PBEsol on r2SCAN+rVV10 geometries run on unsupported 4-cation-layer slab model of the brookite TiO2 (001) surface, indexed with a = 9.2 Å, b = 5.4 Å, c = 5.1 Å, no adsorbates (remark: not checked against measurements; these methods wrongly put other TiO2 phases below rutile) finished: excess energy over the rutile-type (P42/mnm) bulk crystal = 376.4 meV per cation, bulk transformation energy from rutile (P42/mnm) to the polymorph from which the slab was cut = -41.9 meV per cation